Zr4ZnGa (space group I422), Al substituting for Ga, 1 in 4
functional: PBEsol
density of states N(E) averaged over approximately EF ± 0.4 eV: 0.964 states/eV per atom